First-principles data

DFT-PBEsol gives (Ca, Zr)-codoped w-Al<sub>0.75</sub>Sc<sub>0.25</sub>N with Ca on 8.33% and Zr on 8.33% of cation sites (stress-free, single Al<sub>28</sub>Sc<sub>12</sub>Zr<sub>4</sub>Ca<sub>4</sub>N<sub>48</sub> special quasirandom structure, lowest-barrier path found without constraints for polarization reversal in 48 formula units) (remark: not checked against measurements) a ferroelectric switching energy barrier of 43.7 meV per formula unit.
DFT (LDA) gives polar orthorhombic (Pca21) Hf0.5Zr0.5O2 with Lu on 6.25% of the cation sites and compensating vacancies on 1.56% of the O sites ((001) film at +2% biaxial strain, one quasi-random Hf15Zr15Lu2O63 cell, uniform polarization reversal with oxygen crossing the cation planes, through Pbcm) (remark: not checked against measurements) a ferroelectric switching energy barrier of 145.7 meV per formula unit, a reaction energy of polarization switching, E<sub>final</sub> − E<sub>initial</sub>, without dopant rearrangement of 3.1 meV per formula unit and a P<sub>sp</sub> (half the switching charge along c) of 67.0 μC cm⁻².
DFT (LDA) predicts that non-centrosymmetric orthorhombic Pca21 Hf<sub>0.5</sub>Zr<sub>0.5</sub>O<sub>2</sub> with S on 1.56% of the anion positions (zero stress, one Hf<sub>16</sub>Zr<sub>16</sub>O<sub>63</sub>S SQS supercell, coherent switching, oxygen moving across the cation planes, Pbcm pathway) (remark: not checked against measurements) has a ferroelectric switching energy barrier of 132.6 meV per formula unit, a reaction energy of polarization switching, E<sub>final</sub> − E<sub>initial</sub>, without dopant rearrangement of 1.0 meV per formula unit and a P<sub>sp</sub> (half the switching charge along c) of 63.7 μC cm⁻².
DFT-PBEsol gives Mg-substituted polar orthorhombic HfO<sub>2</sub> with Mg on 6.25% of cation sites and 3.12% of the O sites vacant to compensate it ((001) epitaxial film, biaxial strain of -2%, alloy modelled by one Hf<sub>30</sub>Mg<sub>2</sub>O<sub>62</sub> SQS, spatially uniform switching via a tetragonal structure) (remark: not checked against measurements; the tetragonal structure is distorted) a ferroelectric switching energy barrier of 43.3 meV per formula unit, a reaction energy of polarization switching, E<sub>final</sub> − E<sub>initial</sub>, without dopant rearrangement of 7.3 meV per formula unit and a P<sub>sp</sub> (half the switching charge along c) of 51.3 μC cm⁻².
DFT-PBEsol predicts that O-substituted wurtzite AlN (anion-site fraction 6.25%) with compensating cation vacancies (cation-site fraction 2.08%) ((0001) film at +1% biaxial strain, Al47N45O3 cell, uniform polarization reversal through the layered hexagonal structure) (remark: not checked against measurements) has a ferroelectric switching energy barrier of 294.4 meV per formula unit and a reaction energy of polarization switching, E<sub>final</sub> − E<sub>initial</sub>, without dopant rearrangement of 0.0 meV per formula unit.
DFT (LDA) gives yttrium-doped wurtzite Al<sub>0.67</sub>Sc<sub>0.33</sub>N (16.7% of cation sites) ((0001) thin film, +1% epitaxial strain, one Al<sub>24</sub>Sc<sub>16</sub>Y<sub>8</sub>N<sub>48</sub> SQS supercell, lowest unconstrained path found for ferroelectric switching of 48 f.u.) (remark: not checked against measurements) a ferroelectric switching energy barrier of 31.9 meV per formula unit.
r2SCAN+rVV10 predicts that Al,H-codoped polar orthorhombic Hf<sub>0.5</sub>Zr<sub>0.5</sub>O<sub>2</sub> (Pca2₁) with Al on 6.25% of cation sites and H on 3.12% of anion sites (zero stress, one Hf<sub>15</sub>Zr<sub>15</sub>Al<sub>2</sub>O<sub>62</sub>H<sub>2</sub> SQS supercell, coherent switching, oxygen moving across the cation planes, Pbcm pathway) (remark: not checked against measurements) has a ferroelectric switching energy barrier of 159.7 meV per formula unit, a reaction energy of polarization switching, E<sub>final</sub> − E<sub>initial</sub>, without dopant rearrangement of 34.0 meV per formula unit and a P<sub>sp</sub> (half the switching charge along c) of 73.7 μC cm⁻².
DFT-r2SCAN predicts that (Sr, Ge)-codoped w-AlN with Sr on 8.33% and Ge on 8.33% of cation sites (unstressed, one Al<sub>40</sub>Sr<sub>4</sub>Ge<sub>4</sub>N<sub>48</sub> SQS, uniform polarity inversion across the flat-layer hexagonal state) (remark: not checked against measurements) has a ferroelectric switching energy barrier of 332.6 meV per formula unit, a reaction energy of polarization switching, E<sub>final</sub> − E<sub>initial</sub>, without dopant rearrangement of 5.3 meV per formula unit and a P<sub>sp</sub> (half the switching charge along c) of 130.0 μC cm⁻².
HSE06 on r2SCAN+rVV10 geometries gives polar orthorhombic (Pca21) ZrO2 with Lu on 6.25% of the cation sites and compensating vacancies on 1.56% of the O sites ((001) film at -2% biaxial strain, one quasi-random Zr30Lu2O63 cell, uniform polarization reversal with oxygen crossing the cation planes, through Pbcm) (remark: not checked against measurements) a ferroelectric switching energy barrier of 149.6 meV per formula unit.
DFT-r2SCAN predicts that cation-deficient wurtzite AlN with 2.08% of cation sites vacant to compensate Hf on 6.25% of cation sites (biaxially strained (+3%) (0001) film, single Al<sub>44</sub>Hf<sub>3</sub>N<sub>48</sub> SQS, coherent polarization reversal through the layered hexagonal phase) (remark: not checked against measurements) has a ferroelectric switching energy barrier of 171.6 meV per formula unit, a reaction energy of polarization switching, E<sub>final</sub> − E<sub>initial</sub>, without dopant rearrangement of 1.3 meV per formula unit and a P<sub>sp</sub> (half the switching charge along c) of 113.6 μC cm⁻².
DFT (LDA) predicts that wurtzite GaN with In on 8.33% of the cation sites ((0001) film at +2% biaxial strain, one quasi-random Ga44In4N48 cell, lowest unconstrained path found for polarization reversal in 48 formula units) (remark: not checked against measurements) has a ferroelectric switching energy barrier of 107.0 meV per formula unit.
r2SCAN+rVV10 predicts that (Zn, Ti)-codoped w-AlN with Zn on 16.7% and Ti on 16.7% of cation sites (biaxially strained (+2%) (0001) film, single Al<sub>32</sub>Zn<sub>8</sub>Ti<sub>8</sub>N<sub>48</sub> SQS, coherent polarization reversal through the layered hexagonal phase) (remark: not checked against measurements) has a ferroelectric switching energy barrier of 199.2 meV per formula unit, a reaction energy of polarization switching, E<sub>final</sub> − E<sub>initial</sub>, without dopant rearrangement of -2.5 meV per formula unit and a P<sub>sp</sub> (half the switching charge along c) of 118.5 μC cm⁻².
DFT-r2SCAN gives polar orthorhombic (Pca21) Hf0.25Zr0.75O2 with Y on 12.5% of the cation sites and compensating vacancies on 3.12% of the O sites (stress-free, one quasi-random Zr21Hf7Y4O62 cell, lowest unconstrained path found for polarization reversal in 32 formula units) (remark: not checked against measurements; a more distorted form of the stress-free polar phase is lower) a ferroelectric switching energy barrier of 11.5 meV per formula unit.
DFT-r2SCAN predicts that polar orthorhombic (Pca21) Hf0.5Zr0.5O2 with Mg on 6.25% of the cation sites and Nb on 12.5% of the cation sites (stress-free, one quasi-random Hf13Zr13Nb4Mg2O64 cell, uniform polarization reversal through the tetragonal structure) (remark: not checked against measurements; the tetragonal structure is distorted) has a ferroelectric switching energy barrier of 44.9 meV per formula unit, a reaction energy of polarization switching, E<sub>final</sub> − E<sub>initial</sub>, without dopant rearrangement of -9.7 meV per formula unit and a P<sub>sp</sub> (half the switching charge along c) of 50.0 μC cm⁻².
HSE06 on r2SCAN+rVV10 geometries predicts that Y,F-codoped polar orthorhombic Hf<sub>0.5</sub>Zr<sub>0.5</sub>O<sub>2</sub> (Pca2₁) with Y on 3.12% of cation sites and F on 1.56% of anion sites (zero stress, one Zr<sub>16</sub>Hf<sub>15</sub>YO<sub>63</sub>F SQS supercell, coherent switching, oxygen moving across the cation planes, Pbcm pathway) (remark: not checked against measurements) has a ferroelectric switching energy barrier of 176.8 meV per formula unit.
r2SCAN+rVV10 predicts that cadmium-doped wurtzite ZnO (25% of cation sites) (biaxially strained (-1%) (0001) film, single Zn<sub>36</sub>Cd<sub>12</sub>O<sub>48</sub> SQS, coherent polarization reversal through the layered hexagonal phase) (remark: not checked against measurements) has a ferroelectric switching energy barrier of 250.8 meV per formula unit, a reaction energy of polarization switching, E<sub>final</sub> − E<sub>initial</sub>, without dopant rearrangement of 0.9 meV per formula unit and a P<sub>sp</sub> (half the switching charge along c) of 83.8 μC cm⁻².
DFT-PBEsol predicts that the polar Pca2₁ phase of HfO<sub>2</sub> with 6.25 cat.% Ca and 12.5 cat.% Nb (stress-free, single Hf<sub>26</sub>Nb<sub>4</sub>Ca<sub>2</sub>O<sub>64</sub> special quasirandom structure, lowest-barrier path found without constraints for polarization reversal in 32 formula units) (remark: not checked against measurements) has a ferroelectric switching energy barrier of 42.5 meV per formula unit.
DFT-r2SCAN predicts that polar orthorhombic (Pca21) HfO2 with Ca on 6.25% of the cation sites and W on 6.25% of the cation sites (stress-free, one quasi-random Hf28Ca2W2O64 cell, uniform polarization reversal with the polar and spacer layers swapping roles) (remark: not checked against measurements; another path to the same state is lower) has a ferroelectric switching energy barrier of 38.2 meV per formula unit.
DFT-r2SCAN predicts that the polar Pca2₁ phase of Hf<sub>0.5</sub>Zr<sub>0.5</sub>O<sub>2</sub> with 6.25 cat.% Sr and 12.5 cat.% Ta (zero stress, one Hf<sub>13</sub>Zr<sub>13</sub>Ta<sub>4</sub>Sr<sub>2</sub>O<sub>64</sub> SQS supercell, coherent switching, oxygen moving across the cation planes, Pbcm pathway) (remark: not checked against measurements) has a ferroelectric switching energy barrier of 155.6 meV per formula unit, a reaction energy of polarization switching, E<sub>final</sub> − E<sub>initial</sub>, without dopant rearrangement of 0.0 meV per formula unit and a P<sub>sp</sub> (half the switching charge along c) of 74.3 μC cm⁻².
DFT-PBEsol predicts that iron-doped wurtzite AlN (8.33% of cation sites) (unstressed, one Al<sub>44</sub>Fe<sub>4</sub>N<sub>48</sub> SQS, uniform polarity inversion across the flat-layer hexagonal state) (remark: not checked against measurements; an electronic state is unsure) has a ferroelectric switching energy barrier of 174.2 meV per formula unit, a reaction energy of polarization switching, E<sub>final</sub> − E<sub>initial</sub>, without dopant rearrangement of 0.0 meV per formula unit and a P<sub>sp</sub> (half the switching charge along c) of 133.3 μC cm⁻².
HSE06 on r2SCAN+rVV10 geometries gives (Mg, Zr)-codoped w-AlN with Mg on 16.7% and Zr on 16.7% of cation sites (biaxially strained (-1%) (0001) film, single Al<sub>32</sub>Mg<sub>8</sub>Zr<sub>8</sub>N<sub>48</sub> SQS, coherent polarization reversal through the layered hexagonal phase) (remark: not checked against measurements) a ferroelectric switching energy barrier of 315.5 meV per formula unit.
DFT-PBEsol gives La-substituted polar orthorhombic HfO<sub>2</sub> with La on 6.25% of cation sites and 1.56% of the O sites vacant to compensate it ((111) thin film, -2% epitaxial strain, one Hf<sub>30</sub>La<sub>2</sub>O<sub>63</sub> SQS supercell, lowest unconstrained path found for ferroelectric switching of 32 f.u.) (remark: not checked against measurements) a ferroelectric switching energy barrier of 46.9 meV per formula unit.
HSE06 on r2SCAN+rVV10 geometries predicts that wurtzite ZnO with Ca on 8.33% of the cation sites ((0001) film at -2% biaxial strain, one quasi-random Zn44Ca4O48 cell, uniform polarization reversal through the layered hexagonal structure) (remark: not checked against measurements) has a ferroelectric switching energy barrier of 334.4 meV per formula unit.
HSE06 on r2SCAN+rVV10 geometries predicts that polar orthorhombic (Pca21) Hf0.5Zr0.5O2 with Sc on 12.5% of the cation sites and compensating vacancies on 3.12% of the O sites ((001) film at +2% biaxial strain, one quasi-random Hf14Zr14Sc4O62 cell, uniform polarization reversal with oxygen crossing the cation planes, through Pbcm) (remark: not checked against measurements) has a ferroelectric switching energy barrier of 208.6 meV per formula unit.